{"formula": "RbVO2(SeO4)·3H2O", "sg": "P21", "case": "(001) surface, ending in O over H", "xc": "r2SCAN meta-GGA", "Δz of surface O (positive away from the slab center) [Å]": 0.04}
{"formula": "LaCoGe3(100) surface", "sg": "I4mm", "case": "LaCoGe3-terminated, with LaCoGe3 beneath", "xc": "r2SCAN meta-GGA", "Δz of surface La (positive away from the slab center) [Å]": -0.11, "Δz of surface Co (positive away from the slab center) [Å]": -0.22, "Δz of surface Ge (positive away from the slab center) [Å]": 0.07}
{"formula": "CaBi2O4(10-1) surface", "sg": "C2/m", "case": "O-terminated, with O and Bi beneath", "xc": "r2SCAN meta-GGA", "Δz of surface O (positive away from the slab center) [Å]": -0.18}
{"formula": "TaCoP(210) surface", "sg": "Pnma", "case": "P-terminated, with Ta beneath", "xc": "r2SCAN meta-GGA", "Δz of surface P (positive away from the slab center) [Å]": 0.03}
{"formula": "PuS(10-11) surface", "sg": "R-3m", "case": "terminated by half a layer of Pu, with S beneath", "xc": "r2SCAN meta-GGA", "Δz of surface Pu (positive away from the slab center) [Å]": -0.11}
{"formula": "ordered MgTe0.8Se0.2(11-20) surface", "sg": "P3m1", "case": "Mg5Te4Se-terminated, with Mg5Te4Se beneath", "xc": "r2SCAN+rVV10", "Δz of surface Se (positive away from the slab center) [Å]": -0.37}
{"formula": "BaCaMgSbAs(010) surface", "sg": "Cmc21", "case": "Ba-terminated, with Sb beneath", "xc": "r2SCAN+rVV10", "Δz of surface Ba (positive away from the slab center) [Å]": -0.22}
{"formula": "CuH(11-20) surface", "sg": "P63mc", "case": "CuH-terminated, with CuH beneath", "xc": "r2SCAN meta-GGA", "Δz of surface Cu (positive away from the slab center) [Å]": -0.33, "Δz of surface H (positive away from the slab center) [Å]": 0.18}
{"formula": "ScCoP", "sg": "Pnma", "case": "(101) surface, ending in ScP over Sc", "xc": "r2SCAN meta-GGA", "Δz of surface Sc (positive away from the slab center) [Å]": -0.07, "Δz of surface P (positive away from the slab center) [Å]": -0.10}
{"formula": "ordered CoGa0.5Al0.5(110) surface", "sg": "Fm-3m", "case": "Co2GaAl-terminated, with Co2GaAl beneath", "xc": "r2SCAN meta-GGA", "Δz of surface Ga (positive away from the slab center) [Å]": 0.09, "Δz of surface Al (positive away from the slab center) [Å]": 0.05, "Δz of surface Co (positive away from the slab center) [Å]": -0.01}
{"formula": "YAgSn(10-10) surface", "sg": "P63mc", "case": "terminated by half a layer of Y, with AgSn beneath", "xc": "r2SCAN meta-GGA", "Δz of surface Y (positive away from the slab center) [Å]": -0.48}
{"formula": "La5Ru2(100) surface", "sg": "C2/c", "case": "La-terminated, with Ru beneath", "xc": "r2SCAN meta-GGA", "Δz of surface La (positive away from the slab center) [Å]": -0.16}